Calculated properties

When tetragonal CePt₂Al₂ [P4/nmm] is calculated with SevenNet-0 (machine-learned potential), the G_VRH is 14.79 GPa, the polycrystalline Young's modulus (Hill) is 42.55 GPa, the second-order elastic constant C11 is 137.2 GPa, the second-order elastic constant C12 is 102.3 GPa, the second-order elastic constant C13 is 110.6 GPa and the second-order elastic constant C33 is 125.2 GPa. We ran GGA-PBEsol on FeRhO4 [Imm2] and found that its DOS within ~0.4 eV of EF is 0.559 states/eV per atom and its maximum site-projected spin moment is 1.287 Bohr magnetons. We ran TPSSh on tetragonal ordered Cs₀.₅K₀.₅HCl₂ [I422] (constrained to the CsKH₂Br₄ lattice) and found that its computed band gap Eg is 6.1 eV. We ran GGA-PBEsol on tetragonal Co₃AlS₄ [I4̄2m] and found that its formation energy per atom is -0.5 eV per atom. We ran GGA-PBEsol on tetragonal Li₅PSe [P4/mmm] and found that its formation energy per atom is -0.9 eV per atom. We ran r²SCAN on LaPd2Al2 [P4/nmm] and found that its computed band gap Eg is 0.0 eV. When rhombohedral BiAlO₃ [R3c] (-1.2% [112̄0] uniaxial strain) is calculated with GGA-PBEsol, the volume per atom is 11 A^3/atom. We ran PET-OMat-S (machine-learned potential) on monoclinic TaTi₃Al₈ [Cm] and found that its lowest Γ-point phonon frequency excluding acoustic modes (imaginary reported as negative) is 111.0 1/cm. When TiMo2S2Se4 [P3m1] (-1% uniaxial strain along [1-100]) is calculated with r2SCAN+D3(BJ), the average strain perpendicular to the loading direction is 0.196 %. We ran LDA on tetragonal ordered PbSn₀.₅Si₀.₅P₂ [I4̄] (remark: doubtful: it relaxed to a cell whose proportions differ from the given one's by over 8%) and found that its effective mass of electrons is 0.19 m₀. We ran HSE on cubic La₂Zr₂O₇ [Fd3̄m] (+2.4% (111) biaxial strain, out-of-plane dimension fixed) and found that its computed lowest direct band-gap energy E_dir is 5.627 eV, its energy relative to the unstrained structure is 19.47 meV/atom and its average in-plane normal stress (+ tensile, − compressive) is 8.601 GPa. We ran GGA-PBEsol on trigonal In₂Al₇ [P3̄1m] and found that its volume per atom is 18 A^3/atom.